Calculated properties

compound & case & method & remark & result \\
\hline
amorphous In-Ga-Zn oxide (In:Ga:Zn = 4:2:3) & O atom (bonded to 1 In, 1 Ga and 1 Zn; to 2 In and 1 Ga without the defect; 3.21 Å from the defect) at interstitial H (charge -1; as a hydroxyl; nearest metals Zn at 2.4 Å, In at 2.7 Å, In at 2.8 Å, In at 2.8 Å and Ga at 3.4 Å) & DFT (r2SCAN) & such values missed their lab check; a learned potential made the glass; it may ionize in a larger cell; metals trap two of the electrons, and in HSE06 such forms are almost never as stable as charge +1; includes a lasting rearrangement of the glass; the sign means little, as η is near 1 & nuclear quadrupole coupling constant C_Q of ¹⁷O 3.98 MHz; asymmetry η$_{Q}$ of the quadrupole coupling tensor 0.97 \\
amorphous Ga-Zn oxide (Ga:Zn = 1:1) & O atom (bonded to 2 Ga and 1 Zn; 3.72 Å from the defect) at an O vacancy with one H 2.8 Å away (charge -1; as H on metal; the missing O was bonded to 2 Ga and 1 Zn; the metals nearest to the vacant site are Ga at 1.5 Å, Zn at 1.9 Å, Ga at 2.1 Å, Zn at 3.3 Å and Ga at 3.4 Å) & DFT (r2SCAN) & such values missed their lab check; a learned potential made the glass; metals trap two of the electrons & nuclear quadrupole coupling constant C_Q of ¹⁷O 3.78 MHz; asymmetry η$_{Q}$ of the quadrupole coupling tensor 0.85 \\
indium gallium oxide (amorphous, 1 In per 1 Ga) & O atom (bonded to 2 In and 1 Ga; 3.04 Å from the defect) at an O vacancy (charge 0; the missing O was bonded to 3 In and 1 Ga; nearest metals In at 1.7 Å, In at 2.0 Å, In at 2.4 Å, Ga at 2.4 Å and Ga at 3.4 Å) & DFT (r2SCAN) & such values missed their lab check; a learned potential made the glass & nuclear quadrupole coupling constant C_Q of ¹⁷O 4.73 MHz; asymmetry η$_{Q}$ of the quadrupole coupling tensor 0.56 \\
gallium zinc oxide (amorphous, 1 Ga per 5 Zn) & O atom (bonded to 1 Ga and 3 Zn; 2.81 Å from the defect) at an O vacancy with one H 2.4 Å away (charge -1; as H on metal; the missing O was bonded to 4 Zn; the metals nearest to the vacant site are Zn at 1.6 Å, Zn at 1.6 Å, Zn at 1.8 Å, Zn at 2.3 Å and Zn at 3.2 Å) & LAK on r2SCAN geometries & such values missed their lab check; a learned potential made the glass; the structure isn't a minimum in HSE06; it may ionize in a larger cell; metals trap two of the electrons, and in HSE06 such forms are almost never as stable as charge +1; the sign means little, as η is near 1 & nuclear quadrupole coupling constant C_Q of ¹⁷O -3.00 MHz \\
gallium zinc oxide (amorphous, 2 Ga per 1 Zn) & O atom (bonded to 2 Ga and 1 Zn; 2.77 Å from the defect) (the lower in coupling of 2 such) at interstitial H (charge -1; as H on metal; nearest metals Ga at 1.6 Å, Ga at 2.7 Å, Zn at 3.0 Å, Zn at 3.0 Å and Ga at 3.1 Å) & HSE06 on r2SCAN geometries & such values missed their lab check; a learned potential made the glass; usually not the lowest form at this charge & nuclear quadrupole coupling constant C_Q of ¹⁷O 5.55 MHz \\
amorphous In-Ga-Zn-O (In:Ga:Zn = 1:4:1) & O atom (bonded to 1 In, 1 Ga and 2 Zn; 3.49 Å from the defect) at an O vacancy (charge 0; the missing O was bonded to 2 Ga; nearest metals Ga at 1.7 Å, Ga at 1.7 Å, Zn at 2.7 Å, Ga at 2.9 Å and Zn at 3.1 Å) & HSE06 on r2SCAN geometries & such values missed their lab check; a learned potential made the glass & nuclear quadrupole coupling constant C_Q of ¹⁷O -2.16 MHz \\
amorphous In-Ga oxide (In:Ga = 1:5) & O atom (bonded to 1 In and 2 Ga; 2.97 Å from the defect) at interstitial H (charge -1; as H on metal; nearest metals Ga at 1.5 Å, In at 2.2 Å, Ga at 2.7 Å, Ga at 3.1 Å and Ga at 3.2 Å) & LAK on r2SCAN geometries & such values missed their lab check; a learned potential made the glass; usually not the lowest form at this charge & nuclear quadrupole coupling constant C_Q of ¹⁷O 4.59 MHz \\
amorphous In-Ga-Zn-O (In:Ga:Zn = 1:1:2) & O atom (bonded to 2 In and 1 Ga; 3.67 Å from the defect) at interstitial H (charge -1; as a hydroxyl; nearest metals Zn at 2.5 Å, Zn at 2.5 Å, Zn at 2.7 Å, Ga at 2.8 Å and In at 3.1 Å) & DFT (r2SCAN) & such values missed their lab check; a learned potential made the glass; it may ionize in a larger cell; metals trap two of the electrons, and in HSE06 such forms are almost never as stable as charge +1; includes a lasting rearrangement of the glass & nuclear quadrupole coupling constant C_Q of ¹⁷O 3.74 MHz; asymmetry η$_{Q}$ of the quadrupole coupling tensor 0.65 \\
indium zinc oxide (amorphous, 1 In per 2 Zn) & O atom (bonded to 4 Zn; 2.81 Å from the defect) at an O vacancy (charge +2; the missing O was bonded to 2 In and 2 Zn; nearest metals Zn at 2.3 Å, Zn at 2.3 Å, In at 2.7 Å, In at 3.0 Å and Zn at 3.0 Å) & LAK on r2SCAN geometries & such values missed their lab check; a learned potential made the glass & nuclear quadrupole coupling constant C_Q of ¹⁷O 3.01 MHz \\
amorphous In-Ga-Zn oxide (In:Ga:Zn = 3:1:1) & O atom (bonded to 3 In; 2.74 Å from the defect) at an O vacancy holding one H (charge -1; as H on metal; the missing O was bonded to 2 In and 2 Zn; nearest metals Zn at 1.7 Å, In at 1.9 Å, Zn at 2.2 Å, In at 2.4 Å and Zn at 3.3 Å) & LAK on r2SCAN geometries & such values missed their lab check; a learned potential made the glass; it may ionize in a larger cell; metals trap two of the electrons, and in HSE06 such forms are almost never as stable as charge +1 & nuclear quadrupole coupling constant C_Q of ¹⁷O 4.54 MHz \\
indium gallium oxide (amorphous, 1 In per 2 Ga) & O atom (bonded to 2 In and 2 Ga; 3.62 Å from the defect) at interstitial H (charge -1; as a hydroxyl; nearest metals Ga at 2.4 Å, Ga at 2.4 Å, Ga at 2.5 Å, Ga at 2.7 Å and In at 2.9 Å) & LAK on r2SCAN geometries & such values missed their lab check; a learned potential made the glass; metals trap two of the electrons, and in HSE06 such forms are almost never as stable as charge +1; includes a lasting rearrangement of the glass & nuclear quadrupole coupling constant C_Q of ¹⁷O -2.96 MHz \\
amorphous In-Ga-Zn-O (In:Ga:Zn = 5:1:6) & O atom (bonded to 3 In at 2.11 to 2.20 Å), undefected host, quenched structure no. 6 & LAK on r2SCAN geometries & such values missed their lab check; a learned potential made the glass & nuclear quadrupole coupling constant C_Q of ¹⁷O 3.29 MHz \\
amorphous In-Zn oxide (In:Zn = 2:1) & O atom (bonded to 4 In; 2.76 Å from the defect) (the lower in coupling of 2 such) at an O vacancy (charge +2; the missing O was bonded to 4 In; nearest metals In at 2.3 Å, In at 2.4 Å, In at 2.5 Å, In at 2.8 Å and Zn at 3.4 Å) & HSE06 on r2SCAN geometries & such values missed their lab check; a learned potential made the glass & nuclear quadrupole coupling constant C_Q of ¹⁷O -2.27 MHz \\
indium zinc oxide (amorphous, 5 In per 1 Zn) & O atom (bonded to 2 In and 2 Zn; 2.48 Å from the defect) at interstitial H (charge -1; as H on metal; nearest metals In at 1.9 Å, In at 2.0 Å, In at 2.9 Å, Zn at 3.1 Å and Zn at 3.4 Å) & DFT (r2SCAN) & such values missed their lab check; a learned potential made the glass; usually not the lowest form at this charge & nuclear quadrupole coupling constant C_Q of ¹⁷O 2.58 MHz; asymmetry η$_{Q}$ of the quadrupole coupling tensor 0.57 \\
amorphous In-Ga-Zn oxide (In:Ga:Zn = 2:1:1) & O atom (bonded to 3 In and 1 Ga; 3.14 Å from the defect) at interstitial H (charge -1; as H on metal; nearest metals In at 1.8 Å, In at 2.7 Å, Zn at 2.8 Å, Zn at 2.9 Å and Zn at 3.5 Å) & LAK on r2SCAN geometries & such values missed their lab check; a learned potential made the glass; usually not the lowest form at this charge & nuclear quadrupole coupling constant C_Q of ¹⁷O -1.40 MHz \\
amorphous Ga$_{2}$O$_{3}$ & O atom (bonded to 2 Ga at 1.77 to 1.79 Å), undefected host, quenched structure no. 8 & LAK on r2SCAN geometries & such values missed their lab check; a learned potential made the glass & nuclear quadrupole coupling constant C_Q of ¹⁷O -5.29 MHz \\